Computed values

We ran PET-MAD-S 1.6 (machine-learned potential) on Hg2Mg3SSe4 (space group No. 160) and found that its lowest optical phonon at the zone centre (negative if imaginary) is 20.07 cm⁻¹.